At the rev-vdW-DF2 level, solid Zn2(C5Me5)2 (molecular crystal, space group P-1, 2 formula units per primitive cell) shows a mean Zn-C bond length of 2.290 Å, a mean Zn-Zn bond length of 2.291 Å, a shortest intermolecular C-H contact of 2.68 Å, a shortest intermolecular H-H contact of 2.17 Å, a shortest intermolecular C-C contact of 3.61 Å and a shortest intermolecular Zn-C contact of 3.54 Å.